Simulation summary

Q: What does DFT (r2SCAN) give for trigonal LaMg₆Ge₂ (P3̄m1)?
A: The density is 3.57 g/cm^3, the energy relative to competing phases is 119 meV atom⁻¹, the atomisation energy per atom is 2.69 eV per atom and the total DOS at the Fermi energy is 0.43 per eV per atom.

Task: estimate the DFT (r2SCAN) result for tetragonal DyCu₄Ga₈ (I4/mmm).
Answer: density 8.19 g/cm^3, energy relative to competing phases 55 meV atom⁻¹ and total DOS at the Fermi energy 0.28 per eV per atom

Q: What does DFT (r2SCAN) give for cubic V₆AuAl (Pm3̄)?
A: The density is 7.71 g/cm^3, the energy relative to competing phases is 39 meV atom⁻¹, the atomisation energy per atom is 4.54 eV per atom and the total DOS at the Fermi energy is 1.20 per eV per atom.

Q: What does DFT (r2SCAN) give for tetragonal Ca₂₇(SO)(O₂)₂₆ (I4mm)?
A: The density is 3.23 g/cm^3, the energy relative to competing phases is 196 meV atom⁻¹ and the atomisation energy per atom is 4.65 eV per atom.

Q: What does DFT (r2SCAN) give for monoclinic Al₃BN₄ (Cm)?
A: The density is 3.30 g/cm^3, the energy relative to competing phases is 259 meV atom⁻¹ and the atomisation energy per atom is 5.82 eV per atom.

Task: estimate the rev-vdW-DF2 result for rhombohedral SbSiTe₃ (R3̄).
Answer: density 5.49 g/cm^3 and energy relative to competing phases -29 meV atom⁻¹

Task: estimate the DFT (r2SCAN) result for tetragonal Fe₄Ni (I4/m).
Answer: density 8.07 g/cm^3, energy relative to competing phases 11 meV atom⁻¹, atomisation energy per atom 4.71 eV per atom and total DOS at the Fermi energy 0.62 per eV per atom

Task: estimate the DFT (r2SCAN) result for triclinic Ba₃Ge₂B₆O₁₆ (P1̄).
Answer: density 4.54 g/cm^3, energy relative to competing phases -14 meV atom⁻¹ and atomisation energy per atom 6.26 eV per atom

Q: What does r2SCAN+rVV10 give for monoclinic ordered K₁.₅Na₀.₅Se (P2₁/m)?
A: The density is 2.73 g/cm^3, the energy relative to competing phases is 4 meV atom⁻¹ and the atomisation energy per atom is 2.85 eV per atom.

Q: What does r2SCAN+rVV10 give for CdSnAsP (Cc)?
A: The density is 5.28 g/cm^3, the energy relative to competing phases is 2 meV atom⁻¹ and the atomisation energy per atom is 3.01 eV per atom.

Task: estimate the DFT (r2SCAN) result for Rb2CaCl4 (I4/mmm).
Answer: density 2.50 g/cm^3, energy relative to competing phases 18 meV atom⁻¹ and atomisation energy per atom 3.72 eV per atom

Task: estimate the DFT (r2SCAN) result for cubic Pt₇Ga (Fm3̄m).
Answer: density 19.65 g/cm^3, energy relative to competing phases 13 meV atom⁻¹, atomisation energy per atom 5.53 eV per atom and total DOS at the Fermi energy 1.25 per eV per atom